The reaction Al(OiPr)3* → Al vacancy + Al(OiPr)3(g) at a top Al atom (originally bonded to 3 O and 3 F) on fluorinated α-Al2O3(0001), with 15.3 F per nm² (1.37 nm² cell) was studied in HSE06-D3(BJ)//r2SCAN+rVV10 (remark: not checked against measurements; a state may be metastable), where its desorption energy of the etch product equals 3.47 eV.
Within ωB97M-V/C-PCM//B3LYP-D4, HF₂⁻-mediated Si–Si scission of Si(OH)₃-Si(GeH₃)₃ (a cluster representing SiGe) in aqueous medium (3 additional explicit water molecules, 1 M etchant, associative mechanism) (remark: this method missed its lab check) is found to have a Gibbs energy barrier at 25 °C (largest rise from the reactants or any minimum reached first) of 51.7 kJ/mol and a log10 of the Eyring rate per bond in s⁻¹ (25 °C, 1 mol/L of etchant) of 3.7.
V_O with 2 added H near the a-La₂O₃/a-HfO₂ interface (0.5 Å deep in a-HfO₂, measured from interface 1) was studied in DFT-HSE06 (remark: one site in one model; the passivant doesn't stay bonded at the defect; its depth differs with its charge), where its net spin moment (charge state +4) equals 0.00 μB.
Within DFT-r2SCAN, Hf migration by the interstitial mechanism in zinc-blende InP (space group F-43m) (path: the lowest for long-range travel, charge +2) (remark: this method missed its lab check) is found to have a migration volume (positive if pressure raises the barrier) of -4.2 Å³, a slope of the migration barrier with tensile biaxial strain in the (001) plane (minimum over orientations) of 14 meV/%, a slope of the migration barrier with tensile biaxial strain in the (001) plane (maximum over orientations) of 21 meV/%, a slope of the migration barrier with tensile strain under uniaxial stress along [110] (minimum over orientations) of -17 meV/% and a slope of the migration barrier with tensile strain under uniaxial stress along [110] (maximum over orientations) of 30 meV/%.
An O atom (of a hydroxyl; neighbours In at 2.22 Å (which has 6 O), In at 2.23 Å (6 O); H at 0.968 Å; 0.97 Å from the defect) at interstitial H (charge -1; as a hydroxyl; nearest metals In at 2.5 Å, In at 2.6 Å, In at 2.8 Å, In at 2.9 Å and In at 3.3 Å) in amorphous In-Zn-O with In:Zn = 1:2 was studied in DFT-r2SCAN (remark: such values missed their lab check; a learned potential made the glass; metals trap two of the electrons, and in HSE06 such forms are almost never as stable as charge +1; includes a lasting rearrangement of the glass), where its quadrupole coupling C_Q of ¹⁷O equals -7.12 MHz and its field-gradient asymmetry η equals 0.23.
Within DD-PBE0 on HSE06 geometries, a nearest-neighbor F_N–Zn_Ga pair in alpha-gallium nitride (charge 0, spin 1/2, about C1 symmetry, nucleus: Ga with 3 N at 1.95 to 1.96 Å, with the most spin) (remark: this charge is never the stable one; the isotropic part lacks core polarization) is found to have an isotropic ⁶⁹Ga hyperfine coupling a of 2110 MHz and an axial ⁶⁹Ga hyperfine coupling b (A∥ = a + 2b) of 84.8 MHz.
Within r2SCAN+rVV10, the reaction Se-Se + H2S → Se-SH + H-Se of one molecule with one Se-Se bond in amorphous phase of GeSe₂ (at one 2.34 Å bond picked for a low transition state and for a low product, with the attacked Se bonded to 1 Se and 1 Ge, and the leaving Se to 1 Se and 1 Ge at an angle of 101° to the bond) (remark: a learned potential made the glass; counted from a lower form of the glass) is found to have a zero-point correction to the energy of the molecule beside the bond before it reacts (relative to the free gas and the empty glass) of 0.06 eV and a zero-point correction to the reaction energy (from the free gas and the empty glass) of 0.04 eV.
the dissociation of SiHI* into SiI* and H* on the Si-terminated HfSi(210) surface (lattice parameters b < c < a) was studied in harmonic transition-state theory on RPBE//rev-vdW-DF2, where its log10 of the forward rate constant in s⁻¹ (200 °C) equals 8.7, its log10 of the forward rate constant in s⁻¹ (300 °C) equals 9.6, its log10 of the forward rate constant in s⁻¹ (400 °C) equals 10.1 and its log10 of the backward rate constant in s⁻¹ (300 °C, per site at unit coverages) equals 11.4.